HSE06 hybrid DFT predicts that Ta substituting for Cu in Cu2CdSnTe4 [I-42m] (1 in 8) has a computed largest E_g near the Fermi energy of 0.283 eV and a computed energy gap between occupied and unoccupied states of 0.000 eV. HSE06 hybrid DFT predicts that Cd substituting for Al (site 2 of 3) in Al3B2P5 [R3m] (1 in 9) has a computed largest E_g near the Fermi energy of 0.905 eV and a computed energy gap between occupied and unoccupied states of 0.000 eV. Experiment gives undoped Cu2CdSnS4 (tetragonal, I-42m) a band gap of 1.39 eV. HSE06 hybrid DFT predicts that a Ca dopant on a Cu site in stannite Cu2CdSnS4 (25% Ca) (remark: doubtful) has a computed largest E_g near the Fermi energy of 0.731 eV. DD-r2SCANH predicts that Ca2AsH [Cmcm, orthorhombic] has a computed largest E_g near the Fermi energy of 2.131 eV and a computed energy gap between occupied and unoccupied states of 2.131 eV. revPBE0 gives AcGaF6 [R-3m] a computed largest E_g near the Fermi energy of 9.473 eV and a computed energy gap between occupied and unoccupied states of 9.473 eV. SG4 predicts that a neutral Se vacancy (site 2 of 5) in K2Y4Cu4Se9 [C2/m] (38-atom cell) has a computed largest E_g near the Fermi energy of 0.758 eV and a computed energy gap between occupied and unoccupied states of 0.758 eV. When SrAl4O7 (C2/c) is measured, the optical gap is 5.11 eV (powder, doped with 15% Dy3+, combustion synthesis, UV absorption). HSE06 hybrid DFT gives an In dopant on an Al site (site 1 of 2) in SrAl4O7 [C2/c, monoclinic] (1 in 16) a computed largest E_g near the Fermi energy of 5.314 eV and a computed energy gap between occupied and unoccupied states of 5.314 eV. HSE06 hybrid DFT predicts that YSc4AlN6 [C2/m, monoclinic] has a computed largest E_g near the Fermi energy of 1.252 eV and a computed energy gap between occupied and unoccupied states of 1.252 eV. MGGAC gives W2Mo2STe7 [P1, triclinic] a computed largest E_g near the Fermi energy of 0.681 eV and a computed energy gap between occupied and unoccupied states of 0.681 eV. HSE06 hybrid DFT gives CaV2O5 [P21/m, monoclinic] (remark: doubtful) a computed largest E_g near the Fermi energy of 3.136 eV. HSE06 hybrid DFT predicts that a P dopant on a N site (next to 2 Sc and 3 Y) in YSc2N3 [Cmcm, orthorhombic] (1 in 18) has a computed largest E_g near the Fermi energy of 1.832 eV and a computed energy gap between occupied and unoccupied states of 1.832 eV. HSE06 hybrid DFT predicts that Hg3Zn4S7 [I-4m2, tetragonal] has a computed largest E_g near the Fermi energy of 1.711 eV and a computed energy gap between occupied and unoccupied states of 1.711 eV.